Formula & Space group & Theory & Energy of formation [eV/atom] \\
\hline
ScBiO3 & Pnma & r²SCAN & -2.5 \\
AlCuNiZr & P63mc & r²SCAN & -0.5 \\
RuCuO3 & Im-3 & r²SCAN & -0.9 \\
AgCu2Pd2Y & Imm2 & r²SCAN & -0.5 \\
Be2NaAsH2 & P21/m & r²SCAN & -0.3 \\
IrWVTi & F-43m & r²SCAN & -0.5 \\
InRuNiSc & Pmmm & r²SCAN & -0.4 \\
AlNiAu2 & P4/mmm & r²SCAN & -0.2 \\
ordered Hf2In2.5Al0.5 & P4/m & r²SCAN & -0.3 \\
EuVSiO5 & P-1 & r²SCAN+U & -3.1 \\
AuPt2Ba4 & I-42d & r²SCAN & -0.8 \\
Ru5VTa4 & P4/mmm & r²SCAN & -0.3 \\
ordered Cs2Rb0.5K0.5Sb & P-6m2 & r²SCAN+rVV10 & -0.6 \\
Nb2TiBaO8 & C2/m & r²SCAN & -3.1 \\
Ga2AuPdSr & I-4m2 & r²SCAN & -0.7 \\
Na3Y2B3O9 & Amm2 & r²SCAN & -2.9 \\
EuN3O9 & P21/c & r²SCAN+rVV10 & -1.0 \\
Zn3Pd12V & P4/mmm & r²SCAN & -0.3 \\
UPtRbSe3 & Cmcm & r²SCAN+rVV10 & -1.2 \\
PuCrHgO6 & C2/c & r²SCAN+U & -1.8 \\
PdAg2Cl6 & Pnnm & r²SCAN & -0.6 \\
Ga2CuMgSr & Imm2 & r²SCAN & -0.3 \\
PtCa2Si & Amm2 & r²SCAN & -0.9 \\
HfNbAl2 & P4/mmm & r²SCAN & -0.4 \\
AmCu2LaSrO6 & I4mm & r²SCAN & -2.4 \\
NpAgNa2Se4 & P2/m & r²SCAN & -1.2 \\
CuTaSi & Imma & r²SCAN & -0.4 \\
Pd2RhMg3Y3 & P-62m & r²SCAN & -0.7 \\
Rh4Ca3Ge4 & I-43m & r²SCAN & -0.8 \\
MgTlNaF6 & P42nm & r²SCAN & -2.8 \\
Ga5MnZr & P4/mmm & r²SCAN & -0.3 \\
GaPtLaCa & Amm2 & r²SCAN & -0.9 \\